When θ-CuGa2 ((001)-plane biaxial strain: -0.75%) is calculated with MACE-MPA-0 (machine-learned potential), the lowest zone-centre optic mode frequency (negative when imaginary) is 72.08 cm⁻¹.

We ran DFT-PBEsol on MnNiB2P2 (Pm) (+1.2% biaxial strain in the (010) plane) and found that its unit-cell edge length a is 4.543 Å, its lattice parameter b is 2.973 Å, its c lattice constant is 5.030 Å, its calculated density is 5.096 g cm⁻³, its ⟨d_NN⟩ is 2.017 Å and its shortest bond length from P to its first coordination sphere is 1.962 Å.

We ran vdW-DF-cx on InGa3S4 (P3m1) (+2% biaxial strain in the (0001) plane, other dimensions held) and found that its harmonic mean of the directional hole effective masses is 0.417 m₀.

When Fe4CoNi3 (P4mm) (+2.4% biaxial strain in the (100) plane, other dimensions held) is calculated with DFT-PBEsol, the electronic density of states near the Fermi level (within about 0.2 eV) is 1.026 states/eV per atom, the spin polarization near the Fermi level is -53.07 %, the maximum local spin moment is 2.577 Bohr magnetons, the strain energy is 17.05 meV/atom and the ⟨σ_∥⟩ (tension positive) is 10.46 GPa.

We ran DFT-PBEsol on GeSiO4 (C2221) (+1% uniaxial strain along [001]) and found that its theoretical direct band gap is 4.347 eV.

We ran DFT-PBE on GeSi3C6 (Cm, monoclinic) and found that its unit-cell edge length a is 16.90 Å, its lattice parameter b is 2.822 Å, its c lattice constant is 4.276 Å, its calculated density is 3.847 g cm⁻³, its ⟨d_NN⟩ is 1.720 Å and its cell angle beta (conventional cell) is 104.2 degrees.

We ran vdW-DF on tetragonal lead titanate (P4mm, tetragonal) (remark: doubtful: it relaxed to a cell whose proportions differ from the given one's by over 8%) and found that its lowest zone-centre optic mode frequency (negative when imaginary) is 102.2 cm⁻¹.

We ran DFT-PBEsol on O3-sodium cobalt oxide and found that its unit-cell edge length a is 2.890 Å, its c lattice constant is 15.38 Å, its calculated density is 5.100 g cm⁻³, its ⟨d_NN⟩ is 2.023 Å, its shortest bond length from Co to its first coordination sphere is 1.925 Å and its first-shell Co bond distance (max.) is 1.925 Å. Experimentally, it has a = 2.88, c = 15.58 Å (rhombohedral, ABCABC oxygen packing, powder).